First-principles data

Within r2SCAN+rVV10, BiSbTeSe2 in P21/m is found to have a lowest optical phonon frequency ω_opt(Γ) of 39 cm-1, a wavenumber of the highest vibrational mode at the Brillouin zone center with TO–LO splitting of 192 cm-1 and an average frequency ω_avg of the polar lattice vibrations of 67 cm-1. GaSe in C2/m was studied in r2SCAN+rVV10, where its lowest optical phonon frequency ω_opt(Γ) equals 97 cm-1 and its wavenumber of the highest vibrational mode at the Brillouin zone center with TO–LO splitting equals 309 cm-1. cubic Na3PSe4 in I-43m was studied in r2SCAN+rVV10, where its lowest optical phonon frequency ω_opt(Γ) equals 71 cm-1, its wavenumber of the highest vibrational mode at the Brillouin zone center with TO–LO splitting equals 429 cm-1 and its average frequency ω_avg of the polar lattice vibrations equals 89 cm-1. SrN2 in I4/mmm was studied in r²SCAN, where its lowest optical phonon frequency ω_opt(Γ) equals 246 cm-1 and its highest zone-centre vibrational wavenumber excluding the longitudinal-optical (LO) shift equals 1566 cm-1. Within r2SCAN+D4, LiAu(OH)2 in Ibam is found to have a lowest optical phonon frequency ω_opt(Γ) of 63 cm-1 and a wavenumber of the highest vibrational mode at the Brillouin zone center with TO–LO splitting of 3714 cm-1. Within r²SCAN, Pd3BeH in P4/mmm is found to have a lowest optical phonon frequency ω_opt(Γ) of 81 cm-1 and a highest zone-centre vibrational wavenumber excluding the longitudinal-optical (LO) shift of 447 cm-1. LiBaBr3 in Ama2 was studied in r2SCAN+rVV10, where its lowest optical phonon frequency ω_opt(Γ) equals 50 cm-1, its wavenumber of the highest vibrational mode at the Brillouin zone center with TO–LO splitting equals 318 cm-1 and its average frequency ω_avg of the polar lattice vibrations equals 105 cm-1. Within r2SCAN+rVV10, KI2Cl in P2/m is found to have a lowest optical phonon frequency ω_opt(Γ) of 40 cm-1 and a wavenumber of the highest vibrational mode at the Brillouin zone center with TO–LO splitting of 203 cm-1.